{"formula": "orthorhombic Ca3Ga2Ge2", "sg": "Immm, No. 71", "case": "(0 1 0) slab, 11.1 Å thick film", "xc": "r²SCAN", "mean distance to the nearest neighbour [Å]": 2.732, "distance between the film's outermost nuclei [Å]": 9.416, "shortest distance between two atoms [Å]": 2.376}
{"formula": "Ti8In", "sg": "I4/mmm", "case": "(100) surface, 13.3 Å film", "xc": "r²SCAN", "mean distance to the nearest neighbour [Å]": 2.832, "distance between the film's outermost nuclei [Å]": 11.70, "shortest distance between two atoms [Å]": 2.754}
{"formula": "Sc3BC3", "sg": "P4/mmm", "case": "(110) surface, 4.7 Å film", "xc": "r²SCAN", "mean distance to the nearest neighbour [Å]": 1.859, "distance between the film's outermost nuclei [Å]": 2.486, "shortest distance between two atoms [Å]": 1.463}
{"formula": "ζ′-Au5Sn", "case": "(10-10) slab, 5.9 Å thick film", "xc": "GGA-PBEsol", "mean distance to the nearest neighbour [Å]": 2.673, "distance between the film's outermost nuclei [Å]": 4.211, "shortest distance between two atoms [Å]": 2.564}
{"formula": "tetragonal Ti3IrCo2", "sg": "P4/mmm, No. 123", "case": "(1 1 0) slab, 8.3 Å thick film", "xc": "GGA-PBEsol", "mean distance to the nearest neighbour [Å]": 2.469, "distance between the film's outermost nuclei [Å]": 6.548, "shortest distance between two atoms [Å]": 2.315}
{"formula": "SrNi4P2", "case": "thin (001)-oriented layer, slab thickness of about 9 Å, indexed in the ordered cell, Sr atoms nearest the surface replaced with Ba", "xc": "GGA-PBEsol", "mean distance to the nearest neighbour [Å]": 2.331, "height between the outermost atoms [Å]": 8.575, "distance from a replaced site to the nearest atom of the rest of the film [Å]": 2.997}
{"formula": "orthorhombic Au8Ag3In2", "sg": "Cmmm, No. 65", "case": "(1 1 0) slab, 7.0 Å thick film", "xc": "GGA-PBEsol", "mean distance to the nearest neighbour [Å]": 2.733, "distance between the film's outermost nuclei [Å]": 5.384, "shortest distance between two atoms [Å]": 2.692}
{"formula": "rhombohedral Ti2V2CN3", "sg": "R-3m, No. 166", "case": "(11-20) slab, 4.4 Å thick film", "xc": "r²SCAN", "mean distance to the nearest neighbour [Å]": 1.975, "distance between the film's outermost nuclei [Å]": 3.147, "shortest distance between two atoms [Å]": 1.929}
{"formula": "Pd4Au3", "case": "thin (001)-oriented layer, parent-cubic {110} orientation, thickness of about 10 Å, with replacement of the outermost palladium by nickel", "xc": "GGA-PBEsol", "mean distance to the nearest neighbour [Å]": 2.533, "height between the outermost atoms [Å]": 7.690, "distance from a replaced site to the nearest atom of the rest of the film [Å]": 2.454}
{"formula": "monoclinic Ge4SeTe3", "sg": "P2/c, No. 13", "case": "(0 1 0) slab, 16.5 Å thick film", "xc": "r²SCAN", "mean distance to the nearest neighbour [Å]": 2.702, "distance between the film's outermost nuclei [Å]": 15.49, "shortest distance between two atoms [Å]": 2.570}
{"formula": "Rh3CuZn2", "case": "thin (010)-oriented layer, parent-cubic {110} orientation, thickness of about 13 Å, with replacement of the outermost copper by gold", "xc": "GGA-PBEsol", "mean distance to the nearest neighbour [Å]": 2.564, "height between the outermost atoms [Å]": 11.24, "distance from a replaced site to the nearest atom of the rest of the film [Å]": 2.667}
{"formula": "orthorhombic RbLi2F3", "sg": "Immm, No. 71", "case": "(1 0 0) slab, 5.8 Å thick film", "xc": "HSE", "mean distance to the nearest neighbour [Å]": 2.022, "distance between the film's outermost nuclei [Å]": 4.000, "shortest distance between two atoms [Å]": 1.796}
{"formula": "Eu", "sg": "P63/mmc", "case": "(0001) surface, 12.2 Å film", "xc": "GGA-PBEsol", "mean distance to the nearest neighbour [Å]": 3.721, "distance between the film's outermost nuclei [Å]": 9.075, "shortest distance between two atoms [Å]": 3.721}
{"formula": "trigonal MgLaAu2Zn2", "sg": "P-3m1, No. 164", "case": "(10-10) slab, 11.6 Å thick film", "xc": "r²SCAN", "mean distance to the nearest neighbour [Å]": 2.724, "distance between the film's outermost nuclei [Å]": 10.41, "shortest distance between two atoms [Å]": 2.517}
{"formula": "rhombohedral Mg4Au2In", "sg": "R-3m, No. 166", "case": "(10-11) slab, 7.9 Å thick film", "xc": "r²SCAN", "mean distance to the nearest neighbour [Å]": 2.700, "distance between the film's outermost nuclei [Å]": 6.973, "shortest distance between two atoms [Å]": 2.631}
{"formula": "orthorhombic YPdAl", "case": "(0 0 1) slab, 3.8 Å thick film", "xc": "r²SCAN", "mean distance to the nearest neighbour [Å]": 2.556, "distance between the film's outermost nuclei [Å]": 2.708, "shortest distance between two atoms [Å]": 2.521}
{"formula": "trigonal NaCuBrI", "sg": "P3m1, No. 156", "case": "(11-20) slab, 10.8 Å thick film", "xc": "HSE", "mean distance to the nearest neighbour [Å]": 2.581, "distance between the film's outermost nuclei [Å]": 9.515, "shortest distance between two atoms [Å]": 2.394}
{"formula": "monoclinic Ca2Pd2Ge", "sg": "C2/c, No. 15", "case": "(1 0 0) slab, 9.4 Å thick film", "xc": "r²SCAN", "mean distance to the nearest neighbour [Å]": 2.683, "distance between the film's outermost nuclei [Å]": 7.889, "shortest distance between two atoms [Å]": 2.480}
{"formula": "orthorhombic RbCu2I3", "sg": "Pnma, No. 62", "case": "(1 0 0) slab, 13.9 Å thick film", "xc": "HSE", "mean distance to the nearest neighbour [Å]": 2.817, "distance between the film's outermost nuclei [Å]": 11.73, "shortest distance between two atoms [Å]": 2.630}
{"formula": "orthorhombic IrGaGe2", "sg": "Cmcm, No. 63", "case": "(1 1 0) slab, 10.7 Å thick film", "xc": "r²SCAN", "mean distance to the nearest neighbour [Å]": 2.480, "distance between the film's outermost nuclei [Å]": 9.399, "shortest distance between two atoms [Å]": 2.414}
{"formula": "hexagonal LuRe2", "sg": "P63/mmc, No. 194", "case": "(10-10) slab, 4.6 Å thick film", "xc": "r²SCAN", "mean distance to the nearest neighbour [Å]": 2.614, "distance between the film's outermost nuclei [Å]": 3.197, "shortest distance between two atoms [Å]": 2.320}
{"formula": "Pd3Ag2Sn", "sg": "P2/m", "case": "(001) surface, 20.8 Å film", "xc": "r²SCAN", "mean distance to the nearest neighbour [Å]": 2.751, "distance between the film's outermost nuclei [Å]": 18.83, "shortest distance between two atoms [Å]": 2.704}
{"formula": "hexagonal CaAuAs", "sg": "P-6m2, No. 187", "case": "(11-20) slab, 6.5 Å thick film", "xc": "r²SCAN", "mean distance to the nearest neighbour [Å]": 2.673, "distance between the film's outermost nuclei [Å]": 4.835, "shortest distance between two atoms [Å]": 2.497}
{"formula": "InBi3Te4", "sg": "I4/mmm", "case": "(100) surface, 6.4 Å film", "xc": "r²SCAN", "mean distance to the nearest neighbour [Å]": 3.017, "distance between the film's outermost nuclei [Å]": 3.550, "shortest distance between two atoms [Å]": 2.937}
{"formula": "tetragonal RaCrS2", "sg": "P4/nmm, No. 129", "case": "(0 0 1) slab, 9.1 Å thick film", "xc": "r²SCAN", "mean distance to the nearest neighbour [Å]": 2.656, "distance between the film's outermost nuclei [Å]": 6.382, "shortest distance between two atoms [Å]": 2.416}
{"formula": "Sr2PdCuAs4", "sg": "Amm2", "case": "(110) surface, 7.9 Å film", "xc": "r²SCAN", "mean distance to the nearest neighbour [Å]": 2.593, "distance between the film's outermost nuclei [Å]": 6.662, "shortest distance between two atoms [Å]": 2.283}
{"formula": "orthorhombic AuGaSe2", "sg": "Pna21, No. 33", "case": "(1 0 0) slab, 10.1 Å thick film", "xc": "GGA-PBEsol", "mean distance to the nearest neighbour [Å]": 2.445, "distance between the film's outermost nuclei [Å]": 7.775, "shortest distance between two atoms [Å]": 2.377}
{"formula": "monoclinic TaNb4Se2S2", "sg": "C2/m, No. 12", "case": "(0 0 1) slab, 13.9 Å thick film", "xc": "r²SCAN", "mean distance to the nearest neighbour [Å]": 2.590, "distance between the film's outermost nuclei [Å]": 12.59, "shortest distance between two atoms [Å]": 2.519}
{"formula": "CsCl-type NpAs", "sg": "Pm-3m", "case": "(110) surface, 14.6 Å film", "xc": "GGA-PBEsol", "mean distance to the nearest neighbour [Å]": 2.941, "distance between the film's outermost nuclei [Å]": 12.48, "shortest distance between two atoms [Å]": 2.872}
{"formula": "MgLa2Ga2", "case": "(100) film, about 8 Å thick (on the ordered crystal's own axes), with Sn for the outermost Ga", "xc": "GGA-PBEsol", "mean distance to the nearest neighbour [Å]": 2.971, "height between the outermost atoms [Å]": 6.439, "distance from a replaced site to the nearest atom of the rest of the film [Å]": 2.817}
{"formula": "Ba4Sr3Ca2", "sg": "C2/m", "case": "(110) surface, 12.5 Å film", "xc": "r²SCAN", "mean distance to the nearest neighbour [Å]": 4.060, "distance between the film's outermost nuclei [Å]": 11.68, "shortest distance between two atoms [Å]": 3.888}
{"formula": "cubic Sc2RuNi", "sg": "Fm-3m, No. 225", "case": "(1 1 0) slab, 8.9 Å thick film", "xc": "r²SCAN", "mean distance to the nearest neighbour [Å]": 2.658, "distance between the film's outermost nuclei [Å]": 6.801, "shortest distance between two atoms [Å]": 2.586}